DFT results

TASK predicts that CsPo (#55) (+3% (001) biaxial strain, out-of-plane dimension fixed) has a direction-averaged hole mass mh (harmonic mean) of 0.826 m0.
rVV10 predicts that C₁₂H₈O₄S₄ (#20) (+2.4% (001) biaxial strain) (remark: doubtful) has a direction-averaged hole mass mh (harmonic mean) of 7.942 m0.
WC gives GaAlN₂ (#12) a direction-averaged hole mass mh (harmonic mean) of 0.640 m0.
optB88-vdW gives Y₆ScInN₈ (#12) a direction-averaged hole mass mh (harmonic mean) of 0.515 m0.
DFT-r2SCAN gives HgAlInS₂Te₂ (#5) a direction-averaged hole mass mh (harmonic mean) of 0.344 m0.
SCAN+rVV10 gives C₇H₉NO₂S (#1) (3 GPa) (remark: doubtful) a direction-averaged hole mass mh (harmonic mean) of 2.354 m0.
DFT-PBEsol gives MgZnHg4S6 (Cm) a direction-averaged hole mass mh (harmonic mean) of 0.139 m0.
DFT-PBEsol predicts that MgAg2SiTe3S (P1) has a direction-averaged hole mass mh (harmonic mean) of 0.270 m0, a GH of 14.64 GPa, a polycrystalline Young's modulus (Hill) of 39.72 GPa, a ν (Hill average) of 0.357 and a speed of sound (longitudinal, polycrystalline) of 3.583 km/s.